Simulation summary

orthorhombic zinc silicon nitride (Pna21), Se(Si) defect, site fraction 1/8 by DFT (r2SCAN) → lattice parameter a 5.384 Å, b lattice parameter 6.248 Å, unit-cell edge length c 5.039 Å, average nearest-neighbor distance at the 4-coordinate dopant site 2.003 Å, volume change per atom 3.089 %
Zr3GeO8 (I-42m), Ru substituting for Zr (8-fold site), 1 in 6 by DFT (r2SCAN) → lattice parameter a 5.013 Å, unit-cell edge length c 10.32 Å, average nearest-neighbor distance at the 8-coordinate dopant site 2.180 Å, volume change per atom -1.928 %
cation-ordered rocksalt lithium orthoniobate, S(O) defect (next to 3 Li and 3 Nb), site fraction 1/16 by hybrid DFT (HSE06) → lattice parameter a 8.550 Å, average nearest-neighbor distance at the 6-coordinate dopant site 2.401 Å, volume change per atom 6.034 %
Al8Pt (I4/mmm) by DFT (r2SCAN) → lattice parameter a 8.406 Å, unit-cell edge length c 3.947 Å